With PBEsol, we obtain for Zn3CoN in P4/mmm (-1% uniaxial strain along [001]) (remark: without LO-TO splitting) a highest zone-center phonon of 794 cm-1.

With WC, we obtain for K4Na2PSb in P-6m2, No. 187 a volume of 33 Å³/atom.

With HSE06, we obtain for Eu2Ge6PdPt in Amm2, No. 38 a theoretical band gap of 0.0 eV.

Calculations on Nb2Ni3RhAl6 in I4mm (at 20 GPa) with r2SCAN+rVV10 yield a density of states within about 0.4 eV of the Fermi level of 0.411 states/eV per atom.

With HSE06, we obtain for BCu2NiSc in P4/mmm, No. 123 a formation energy of -0.2 eV/atom.

With r2SCAN, we obtain for Cu2InNi2Sn in I4mm, No. 107 a theoretical band gap of 0.0 eV.

Calculations on As2Ga3InP2 in P3m1, No. 156 (P = 1 GPa) with r2SCAN yield a volume of 23 Å³/atom.

With PBEsol, we obtain for Ag2KRb3Sb2 in Pm, No. 6 (remark: doubtful) a static dielectric constant of 12.

Calculations on AgAlPd2 in P4/mmm, No. 123 with r2SCAN yield a resistivity times mean free path, ρλ (in the basal plane) of 11.88 10⁻¹⁶ Ω m² and a resistivity times mean free path, ρλ (along c) of 9.090 10⁻¹⁶ Ω m².

Calculations on GeMgS4Tl2 in I-42m, No. 121 with PBEsol yield a theoretical band gap of 0.6 eV.

With PBEsol, we obtain for BaMgSr2Te4 in Cmmm, No. 65 a theoretical band gap of 1.4 eV.

Calculations on CoIr3Ta2 in R-3m, No. 166 with PBEsol+SOC yield a density of states within about 0.2 eV of the Fermi level of 1.162 states/eV per atom.